First-principles data

Within PET-MAD-S 1.6 (machine-learned potential), Ta2CSi (R-3m) is found to have a c<sub>44</sub> of 87.24 GPa, a Hill-averaged Poisson ratio of 0.326, a longitudinal wave velocity of the polycrystalline aggregate of 5.094 km/s, a transverse elastic wave velocity in the polycrystal of 2.591 km/s and a Θ<sub>D</sub> (elastic) of 360.9 K. Within r2SCAN meta-GGA, CoCs<sub>2</sub>F<sub>12</sub>Mn<sub>3</sub> (#166) is found to have a magnetic moment per atom of 0.6 μB/atom.